Computed values

Formula; Space group; System; Method; Remark; Magnetic moment per atom [μB per atom]
NiPd(001) slab; C2/m, monoclinic; 4.3 Å thick film; GGA-PBEsol; -; 0.54
β-cobalt metal(111) slab; -; 4.0 Å thick film; r²SCAN; doubtful; 1.82
MnCo4AgSe8; F-43m, cubic; -; sX-LDA; -; 0.29
L12 Ni3Cr; Pm-3m, cubic; -; HSE; doubtful: the run may have ended in a false, metastable or unconverged electronic or spin state; 1.27
OsK2CsO4(100) slab; I-4m2, tetragonal; 9.6 Å thick film; GGA-PBEsol; -; 0.12
ZnPt5Mn2; Pbam, orthorhombic; -; SOGGA; -; 1.07
Ti2Pd2Sn; R-3m; -; GGA-PBEsol; -; 0.29
MgSnFeF6; C2; (100) surface, 7.9 Å film; HSE12s; -; 0.44
Nb2Fe2O7(010) slab; C2/m, monoclinic; 12.1 Å thick film; r²SCAN; -; 0.73
Tl2RuCl2Br4; C2/m; (001) surface, 17.5 Å film; GGA-PBEsol; -; 0.22
V4SeS7; P3m1, trigonal; -; rVV10; -; 0.20
NiPt2Fe(100) slab; I-4m2, tetragonal; 9.3 Å thick film; DFT-LDA; -; 1.08
Fe5Ga3; Cmmm; -; GGA-PBEsol; -; 1.22
Co6Fe5Si(001) slab; Immm, orthorhombic; 5.9 Å thick film; r²SCAN; -; 2.03
HfFeNiSi2; I-4m2; (100) surface, 7.4 Å film; HISS; -; 0.55
InCu2Gd; -; (110) film, thickness ~9 Å, Lu replacing the outermost Gd atoms; r²SCAN; -; 0.93
AlZn4Ti5(101) slab; P4/mmm, tetragonal; 8.3 Å thick film; GGA-PBEsol; -; 0.30
cerous sulfide; -; (001) film, ~8 Å thick; HSE; -; 0.40
V3SrO8; C2/m, monoclinic; -; HSE; -; 0.08
CuCo3; -; (11-20) film, ≈7-Å-thick layer, film plane {110} in the underlying cubic frame, outermost Cu exchanged for Ag; GGA-PBEsol; -; 1.25
Zn4Ag3Co(110) slab; P4/mmm, tetragonal; 4.0 Å thick film; HSE; -; 0.22
Zn3Fe4; I4/mmm, tetragonal; -; HSE; -; 1.56
NbCr2Se6; C2/m; sheet, 2 layers; r²SCAN+rVV10; -; 0.59
InPu; P4/mmm, tetragonal; -; BLYP; -; 2.79
PtRhMnMg; -; (110) film, thickness ~9 Å, Li replacing the outermost Mg atoms; GGA-PBEsol; -; 1.07
V4AgTe8; F-43m; (001) surface, 10.9 Å film; DFT-LDA; -; 0.45
Al2Ni2Co; -; (001) film, approximately 7 Å thick, indexed in the ordered unit cell, with Cu on the outermost Ni sites; TASK; -; 0.08
Ir2CaO6(10-11) slab; P-31m, trigonal; 6.6 Å thick film; r²SCAN; doubtful; 0.00
Fe6SiGe2(10-10) slab; P-62m, hexagonal; 22.3 Å thick film; r²SCAN; -; 1.52
CoMo5Fe; Amm2, orthorhombic; -; r²SCAN; -; 0.74
Ga6NiCo5(010) slab; Cmmm, orthorhombic; 6.0 Å thick film; r²SCAN; -; 0.29
calcium ruthenium trioxide; -; (001) film, thickness ~8 Å, Se replacing the outermost O atoms; HSE; -; 0.27